1. SrAs3 in C2/m, with the lattice vectors of BaAs3: MS0 DOS within ~0.2 eV of EF 0.027 states/eV per atom
2. PbO2 in C2/m, under uniaxial strain of +2% in the [010] direction: rev-vdW-DF2 DOS within ~0.2 eV of EF 0.154 states/eV per atom
3. Ti2CS in R3m: r²SCAN (remark: doubtful: the average over energy may be far from the value at the Fermi level itself, and can even change the other way) DOS within ~0.2 eV of EF 0.167 states/eV per atom
4. IrCuAl2 in P-6m2: r2SCAN+rVV10 DOS within ~0.2 eV of EF 0.515 states/eV per atom, average Fermi velocity 5.233 10⁵ m/s, Drude plasma energy ħω_p averaged over directions 6.677 eV, basal-plane Drude plasma energy ħω_p 5.840 eV, intraband plasma frequency ωp (E ∥ c) 8.095 eV, ρ × λ (directional average) 8.186 10⁻¹⁶ Ω m²
5. Mn2GaBi3 in P-4m2: DFT-LDA DOS within ~0.2 eV of EF 0.674 states/eV per atom, spin polarisation near the Fermi level -41.25 %, highest spin magnetic moment among all atomic sites 3.559 μ_B
6. YLu3Sb2Se2 in Cm, with the lattice vectors of YLu3Sb2Te2: GGA-PBEsol DOS within ~0.2 eV of EF 0.434 states/eV per atom
7. CaZn4 in I4/mmm, with the lattice vectors of CaAl4: MS1 (remark: doubtful: the cell isn't fully relaxed) DOS within ~0.2 eV of EF 0.521 states/eV per atom
8. ZrNi4Ga in F-43m: GGA-PBEsol DOS within ~0.2 eV of EF 0.837 states/eV per atom, VRH shear modulus G 67.28 GPa, Hill-averaged Young's modulus 180.7 GPa, elastic modulus C11 259.4 GPa, elastic modulus C12 158.2 GPa, elastic modulus C44 81.41 GPa
9. LaZnAl in C2/m, on the lattice of LaNiAl: GGA-PBEsol (remark: doubtful: a control may not isolate what it is meant to, or may not be quite as described) DOS within ~0.2 eV of EF 0.387 states/eV per atom, Drude plasma energy ħω_p averaged over directions 3.192 eV, ρ × λ (directional average) 25.50 10⁻¹⁶ Ω m²
10. HfTiNbPd in P4mm: r²SCAN DOS within ~0.2 eV of EF 0.792 states/eV per atom, average Fermi velocity 4.150 10⁵ m/s, Drude plasma energy ħω_p averaged over directions 5.079 eV, basal-plane Drude plasma energy ħω_p 5.590 eV, ρ × λ (directional average) 9.434 10⁻¹⁶ Ω m², in-plane ρ0 × λ (⊥ c) 7.773 10⁻¹⁶ Ω m²
11. Pd2Tl3 in P-3m1: GGA-PBEsol DOS within ~0.2 eV of EF 0.286 states/eV per atom
12. Ag2Al in C2/c, on the lattice of Ag2In: HSE DOS within ~0.2 eV of EF 0.287 states/eV per atom
13. ordered Zr0.5Ti0.5B2 in Immm: optB88-vdW DOS within ~0.2 eV of EF 0.122 states/eV per atom
14. Y2PtCu in Amm2: BEEF-vdW DOS within ~0.2 eV of EF 0.666 states/eV per atom, average Fermi velocity 4.030 10⁵ m/s
15. TiNbAl4 in F-43m: rev-vdW-DF2 DOS within ~0.2 eV of EF 0.481 states/eV per atom, VRH shear modulus G 92.99 GPa, Hill-averaged Young's modulus 223.9 GPa, elastic modulus C11 261.9 GPa, elastic modulus C12 58.15 GPa, elastic modulus C44 87.49 GPa
16. VAg2 in P6/mmm: WC (remark: not the ground state; doubtful) DOS within ~0.2 eV of EF 0.663 states/eV per atom, average Fermi velocity 2.645 10⁵ m/s